{"formula": "ordered GaSe0.25S0.75", "sg": "C2/m", "case": "2D sheet, 1 monolayer", "xc": "r²SCAN+D3(BJ)", "remark": "doubtful", "hole mass (harmonic mean over directions) [m_e]": 3.338}
{"formula": "SrRuIrGa2", "sg": "I-4m2", "xc": "DFT-r2SCAN", "density of states within about 0.2 eV of the Fermi level [states/eV per atom]": 0.651}